HSE06 run on Mg4AgCu (space group I422), (100) surface, 16.2 Å film finished: average DOS within approximately ±0.2 eV of the Fermi level = 0.343 states/eV per atom
PBEsol run on Al2AuTi3 (space group Cmmm, orthorhombic) finished: average DOS within approximately ±0.2 eV of the Fermi level = 1.010 states/eV per atom, arithmetic mean of the Voigt and Reuss shear moduli = 59.34 GPa, Young's modulus (Voigt–Reuss–Hill average) = 155.4 GPa, Poisson's ratio (Hill) = 0.309, longitudinal acoustic velocity (polycrystalline average) = 5.577 km/s, transverse sound velocity v_t of the polycrystalline aggregate = 2.929 km/s
r²SCAN run on CaFePN (space group P4/nmm), (100) surface, 3.6 Å film finished: average DOS within approximately ±0.2 eV of the Fermi level = 0.289 states/eV per atom, spin polarization P close to the Fermi level = 21.90 %, largest atomic spin magnetic moment = 2.236 μ_B
PBEsol run on Ni3Sr2 (space group P-3m1, trigonal), (10-10) facet, 7.0 Å slab finished: average DOS within approximately ±0.2 eV of the Fermi level = 1.121 states/eV per atom, spin polarization P close to the Fermi level = -40.55 %, largest atomic spin magnetic moment = 0.443 μ_B
LDA run on CuSrGe (space group P63/mmc, hexagonal) finished: average DOS within approximately ±0.2 eV of the Fermi level = 0.803 states/eV per atom
r²SCAN run on Ta2NbWRu2 (space group Cmmm), (100) surface, 4.4 Å film finished: average DOS within approximately ±0.2 eV of the Fermi level = 0.842 states/eV per atom
HSE06 run on In2AuPd8 (space group C2/m, monoclinic), (110) facet, 7.7 Å slab finished: average DOS within approximately ±0.2 eV of the Fermi level = 0.298 states/eV per atom
rev-vdW-DF2 run on ordered Hf0.75Ti0.25P (space group P3m1, trigonal), (11-20) facet, 7.2 Å slab finished: average DOS within approximately ±0.2 eV of the Fermi level = 0.598 states/eV per atom